First-principles data

Q: What does r2SCAN+U give for monoclinic Cs2F6NaV (space group C2/m)?
A: The C11 is 64.2 GPa, the C12 is 26.3 GPa, the C13 is 24.6 GPa, the C22 is 64.8 GPa, the C23 is 24.5 GPa and the C33 is 69.2 GPa.

Task: estimate the r²SCAN result for monoclinic silicon dioxide (space group P21/c).
Answer: C46 9.0 GPa

Q: What does r²SCAN give for orthorhombic Co5RuSc6 (space group Immm)?
A: The C11 is 190 GPa, the C12 is 52.1 GPa, the C13 is 75.8 GPa, the C22 is 206 GPa, the C23 is 51.2 GPa and the C33 is 190 GPa.

Q: What does r²SCAN give for monoclinic Ca2Pt6Si (space group C2/m)?
A: The C44 is 30.5 GPa, the C55 is 51.9 GPa, the C66 is 82.9 GPa, the C15 is 9.1 GPa, the C25 is -0.3 GPa and the C35 is 8.5 GPa.

Task: estimate the r²SCAN result for orthorhombic AsCMn3 (space group Cmcm).
Answer: C11 170 GPa, C12 66.6 GPa, C13 69.2 GPa, C22 128 GPa, C23 46.1 GPa and C33 215 GPa

Q: What does r²SCAN give for Nb8Ir (space group Fmmm)?
A: The C11 is 265 GPa, the C12 is 140 GPa, the C13 is 187 GPa, the C22 is 303 GPa, the C23 is 145 GPa and the C33 is 277 GPa.

Task: estimate the r²SCAN result for IrPTe (space group P213).
Answer: C11 364 GPa, C12 69.4 GPa and C44 95.2 GPa

Task: estimate the r²SCAN result for monoclinic Al2GaS6Sc (space group C2/c).
Answer: C44 49.7 GPa, C55 40.5 GPa, C66 12.9 GPa, C15 6.7 GPa, C25 12.1 GPa and C35 -15.1 GPa

Task: estimate the r²SCAN result for alluaudite-like In2Na3O12P3.
Answer: C44 48.6 GPa, C55 51.7 GPa, C66 30.6 GPa, C15 10.7 GPa, C25 1.1 GPa and C35 -4.1 GPa

Task: estimate the r²SCAN result for Mg3RhIr2Sn3 (space group P-62m).
Answer: C11 216 GPa, C12 113 GPa, C13 93.7 GPa, C33 113 GPa and C44 59.3 GPa

Task: estimate the r²SCAN result for monoclinic LuO8RbS2 (space group P2/c).
Answer: C46 -0.5 GPa

Q: What does r²SCAN give for LaY2Pd4Ga2 (space group C2/m)?
A: The C11 is 119 GPa, the C12 is 78.9 GPa, the C13 is 76.1 GPa, the C22 is 154 GPa, the C23 is 84.4 GPa and the C33 is 124 GPa.

Q: What does r2SCAN+rVV10 give for orthorhombic As2BaCaCd (space group Cmc21)?
A: The C11 is 106 GPa, the C12 is 39.3 GPa, the C13 is 21.6 GPa, the C22 is 87.7 GPa, the C23 is 25.9 GPa and the C33 is 69.0 GPa.

Q: What does r2SCAN+rVV10 give for Nb3Cl8 (space group P-3m1)?
A: The C11 is 115 GPa, the C12 is 31.8 GPa, the C13 is 9.9 GPa, the C33 is 34.3 GPa, the C44 is 7.8 GPa and the C14 is -1.6 GPa.

Task: estimate the r2SCAN+rVV10 result for PbAl2I2Br6 (space group C2/m).
Answer: C11 20.2 GPa, C12 9.5 GPa, C13 8.1 GPa, C22 9.6 GPa, C23 7.9 GPa and C33 21.1 GPa

Task: estimate the r2SCAN+U result for triclinic AlFeMn2O6 (space group P1).
Answer: C11 354 GPa, C12 152 GPa, C13 128 GPa, C22 325 GPa, C23 132 GPa and C33 325 GPa

Q: What does r2SCAN+U+rVV10 give for ZnMn3O7 (space group R-3)?
A: The C11 is 343 GPa, the C12 is 90.9 GPa, the C13 is 61.3 GPa, the C33 is 118 GPa, the C44 is 15.8 GPa and the C14 is -2.3 GPa.

Task: estimate the r2SCAN+rVV10 result for C19H24Cl2N2O9 (space group P1).
Answer: C45 1.6 GPa, C46 0.5 GPa and C56 2.2 GPa

Task: estimate the r²SCAN result for tetragonal CuGa2PtY (space group P4/nmm).
Answer: C11 137 GPa, C12 106 GPa, C13 111 GPa, C33 158 GPa, C44 32.7 GPa and C66 28.5 GPa

Task: estimate the r²SCAN result for tetragonal BaCoGa6 (space group P4/mmm).
Answer: C11 116 GPa, C12 33.3 GPa, C13 43.2 GPa, C33 137 GPa, C44 31.1 GPa and C66 38.4 GPa

Q: What does r2SCAN+U give for orthorhombic BaO5V2 (space group Pmmn)?
A: The C44 is 35.3 GPa, the C55 is 55.2 GPa and the C66 is 76.0 GPa.

Task: estimate the r2SCAN+rVV10 result for tetragonal Cu2MgSnTe4 (space group I-4).
Answer: C11 66.4 GPa, C12 42.0 GPa, C13 41.4 GPa, C33 65.7 GPa, C44 27.4 GPa and C66 27.0 GPa

Task: estimate the r²SCAN result for monoclinic Ag6Ge2O7 (space group P21).
Answer: C44 30.8 GPa, C55 11.9 GPa, C66 13.8 GPa, C15 5.4 GPa, C25 2.0 GPa and C35 4.9 GPa

Q: What does r²SCAN give for hexagonal Hg2Yb (space group P6/mmm)?
A: The C11 is 121 GPa, the C12 is 59.1 GPa, the C13 is 24.4 GPa, the C33 is 64.8 GPa and the C44 is 15.2 GPa.

Q: What does r²SCAN give for monoclinic CFe2Ge2LaSc (space group Cm)?
A: The C46 is 8.5 GPa.

Task: estimate the r²SCAN result for triclinic potassium orthostannate (space group P-1).
Answer: C24 3.1 GPa, C25 4.4 GPa, C26 1.2 GPa, C34 -5.9 GPa, C35 1.5 GPa and C36 1.6 GPa

Q: What does r2SCAN+rVV10 give for V2MoTe5Se (space group Cm)?
A: The C44 is 12.7 GPa, the C55 is 13.6 GPa, the C66 is 33.3 GPa, the C15 is -2.9 GPa, the C25 is 3.1 GPa and the C35 is -0.3 GPa.

Task: estimate the r²SCAN result for hexagonal Hf2NbZn6 (space group P6/mmm).
Answer: C11 244 GPa, C12 64.2 GPa, C13 90.0 GPa, C33 195 GPa and C44 93.6 GPa

Q: What does r²SCAN give for Y2PdAuAl4 (space group Amm2)?
A: The C44 is 57.6 GPa, the C55 is 65.3 GPa and the C66 is 96.1 GPa.

Q: What does r²SCAN give for rhombohedral caesium hexafluoroarsenate (space group R-3)?
A: The C15 is -0.7 GPa.

Task: estimate the r2SCAN+rVV10 result for Nb2SiTe4 (space group P21/c).
Answer: C44 12.4 GPa, C55 9.8 GPa, C66 69.4 GPa, C15 -2.9 GPa, C25 3.1 GPa and C35 -0.2 GPa

Task: estimate the r²SCAN result for hexagonal PdSb2Sc6 (space group P-62m).
Answer: C11 140 GPa, C12 51.5 GPa, C13 56.3 GPa, C33 106 GPa and C44 52.4 GPa